Calculated properties

superlattice of alternating (001) layers of perovskite SrTiO3 and BaTiO3, 1 and 3 cation planes in turn, stress-free, space group Cm, pseudocubic axes a ≤ b | DFT (PBEsol) (remark: the same calculation in r2SCAN+rVV10 missed its lab check; the cell is polar, so this may be a frozen ferroelectric's response; omits the quantum motion that keeps real SrTiO3 non-polar) | soft-mode frequency along a: 143 cm-1 | soft-mode frequency along b: 143 cm-1 | soft-mode frequency along c: 145 cm-1 | soft-mode share of the ionic permittivity along a: 0.26 | soft-mode share of the ionic permittivity along b: 0.26 | soft-mode share of the ionic permittivity along c: 0.15
rocksalt MgO with 2 Mg replaced by Be in a supercell of 16 formula units, 1 SQS cell, (111) film, biax. strain +2%, sp. gr. P1, a_pc ≤ b_pc ≤ c_pc | r2SCAN+rVV10 (remark: this method missed its lab check; r2SCAN+rVV10 missed a lab check of how strain shifts anatase's soft mode) | soft-mode frequency along a: 389 cm-1 | soft-mode frequency along b: 389 cm-1 | soft-mode frequency along c: 382 cm-1 | soft-mode share of the ionic permittivity along a: 0.11 | soft-mode share of the ionic permittivity along b: 0.11 | soft-mode share of the ionic permittivity along c: 0.14
TiO2 in the rutile structure, (111) film of C2/c symmetry, in-plane lattice interpolated 25% of the way from unstrained to WO2, rutile prototype axes a ≤ b | DFT (PBEsol) (remark: the same calculation in r2SCAN+rVV10 missed its lab check; r2SCAN+rVV10 missed a lab check of how strain shifts anatase's soft mode; undoped rutile TiO2 comes out much too soft) | soft-mode frequency along a: 96 cm-1 | soft-mode frequency along b: 96 cm-1 | soft-mode frequency along c: 72 cm-1 | soft-mode share of the ionic permittivity along a: 0.21 | soft-mode share of the ionic permittivity along b: 0.21 | soft-mode share of the ionic permittivity along c: 0.45
anatase TiO2:Ca,Ta (1 Ca and 2 Ta at Ti sites, 8-formula-unit cell), most favorable arrangement found, P1 symmetry, no external stress, a ≤ b in the ideal anatase frame | DFT (PBEsol) (remark: the same calculation in r2SCAN+rVV10 missed its lab check; the cell is polar, so this may be a frozen ferroelectric's response) | soft-mode frequency along a: 238 cm-1 | soft-mode frequency along b: 157 cm-1 | soft-mode frequency along c: 266 cm-1 | soft-mode share of the ionic permittivity along a: 0.34 | soft-mode share of the ionic permittivity along b: 0.11 | soft-mode share of the ionic permittivity along c: 0.12